{"compound": "H3KO8S2", "space_group": "P21/c", "method": "hybrid DFT (HSE06)", "calculated minimum direct band gap [eV]": 7.75, "calculated band gap including spin-orbit coupling [eV]": 7.73}
{"compound": "AgGaO6Se2", "space_group": "Pnma", "method": "DFT (r2SCAN)", "Se–O nearest-neighbor distance [angstrom]": 1.69, "Ga–O nearest-neighbor distance [angstrom]": 1.93, "Ag–O nearest-neighbor distance [angstrom]": 2.56}
{"compound": "AgMnOSe", "space_group": "P4/nmm", "method": "DFT (r2SCAN)", "interband contribution to ε2 at 3 eV": 6.1, "interband contribution to ε2 at 5 eV": 4.8}
{"compound": "NaLa2SbO6", "space_group": "R-3", "method": "DFT (r2SCAN)", "formation energy from the elements [eV atom⁻¹]": -2.79}